{"formula": "Sn_5 on single-layer MoTe2", "case": "lowest-energy structure lying parallel to the surface", "xc": "r2SCAN+rVV10", "shortest Sn-Sn bond length in the cluster [angstrom]": 2.88, "d_min to surface Te [angstrom]": 3.07, "cluster charge by Bader (QTAIM) partitioning [e]": 0.27, "cluster net spin magnetic moment from Hirshfeld analysis [μB]": 0.0, "cluster adhesion energy referenced to the unrelaxed gas-phase cluster in its supported shape (positive means bound) [eV]": 1.38}